{"formula": "unsupported (0001) nanosheet of 4 cation layers taken from the wurtzite polymorph of ZnO (P6_3mc)", "case": "2×2 cell, with 2 × (F⁻ added on the positive face and H⁺ added on the negative face) per 36 Å² cell", "xc": "r2SCAN+rVV10", "remark": "not checked against measurements", "mean bond length of fluorine with 3 cation neighbours on the positively polarised face [angstrom]": 2.15, "mean Bader charge of 3-coordinate fluorine at the positively polarised face [e]": -0.77, "mean bond length of oxygen with 4 cation neighbours on the positively polarised face [angstrom]": 1.98, "mean Bader charge of 4-coordinate oxygen at the positively polarised face [e]": -1.25}
{"formula": "a free-standing (100) film of 8 cation layers cut from tetragonal (P42/nmc) HfO2", "case": "indexed on a 3.6 × 3.6 × 5.2 Å cell, with 3 × (O replaced by 2 F) on each face per 37 Å² cell", "xc": "r2SCAN+rVV10", "remark": "not checked against measurements; it may have no barrier to the lower form; only metastable", "mean bond length of F bound to 3 cations (inside the film) [Å]": 2.31, "mean Bader charge of F bound to 3 cations (inside the film) [e]": -0.81}